With DFT (PBE), we obtain for NiCu2Al (Cmmm) a volume of 12 Å^3/atom.